Simulation summary

* AlGaS2F2 [Pm]: TM (remark: doubtful: it includes the strain energy of another functional's geometry) energy of mixing from GaSF and AlSF in the P3m1 structure -0.106 meV/atom